{"formula": "cubic BaCaRuInO6", "sg": "F-43m", "xc": "HSE06", "remark": "not the ground state", "formation energy [eV per atom]": -1.92}
{"formula": "rhombohedral RbCuF6", "sg": "R-3", "xc": "MS1", "formation energy [eV per atom]": -1.46}